First-principles data

With r²SCAN, we obtain for CuYOTe (P4/nmm) an E_f of -2.0 eV atom⁻¹.
With r2SCAN+rVV10, we obtain for ErHo2K3Se6 (C2/m) (remark: 4f levels left out) an E above hull of 0.0 meV per atom and a crystal density of 5.37 g/cc.